Computed values

silicon (Si) (Fd-3m), ordered alloy with Se substituting for 1 of 16 Si atoms, neutral Si15Se cell of symmetry F-43m, in shear on (111) along [11-2], other stresses relaxed; DFT (PBEsol); true shear stress at a shear strain of 21% 4.02 GPa; true shear stress at a shear strain of 24.5% 4.49 GPa; true shear stress at a shear strain of 28% 4.92 GPa; true shear stress at a shear strain of 31.5% 5.06 GPa; true shear stress at a shear strain of 35% 5.00 GPa; true shear stress at a shear strain of 38.5% 4.72 GPa
aluminum nitride (AlN) (P6_3mc), ordered alloy with Ga substituting for 1 of 4 Al atoms, wurtzite structure, neutral Al3GaN4 cell of symmetry P3m1, Ga fills whole (0001) planes, in shear on (10-10) along [-12-10], other stresses relaxed; r2SCAN meta-GGA; true shear stress at a shear strain of 21% 19.8 GPa; true shear stress at a shear strain of 24.5% 20.3 GPa; true shear stress at a shear strain of 26.2% 20.1 GPa; true shear stress at a shear strain of 28% 19.5 GPa